Calculated properties

With r²SCAN, we obtain for Lu₄Sb₂BiAs (space group R3̄m) (R3̄m ordering, 20% unlike pairs) a density of 9.419 g/cm³, a mean distance to the nearest neighbour of 2.977 Å, a lattice constant a of 4.230 Å and a lattice constant c of 83.78 Å.
With r²SCAN, we obtain for RuPbSrBaO₆ (space group F4̄3m) (remark: not the ground state) a density of 7.146 g/cm³, a mean distance to the nearest neighbour of 2.185 Å, a lattice constant a of 8.363 Å and a mean distance from the Pb site to its 6 nearest neighbours of 2.223 Å.
With r²SCAN, we obtain for Nb6Pd3Au (space group Amm2) a density of 10.48 g/cm³, a mean distance to the nearest neighbour of 2.775 Å, a lattice constant a of 4.701 Å, a lattice constant b of 4.701 Å, a lattice constant c of 15.40 Å and a mean distance from the Au site to its 14 nearest neighbours of 2.987 Å.
Calculations on SO2 (space group Fdd2) with PBEsol yield a density of 1.724 g/cm³, a mean distance to the nearest neighbour of 1.449 Å, a lattice constant a of 10.01 Å, a lattice constant b of 11.93 Å, a lattice constant c of 4.134 Å and a mean distance from the S site to its 4 nearest neighbours of 2.098 Å. Measurements on SO2 (phase not stated) find a density of 1.9 g/cm³.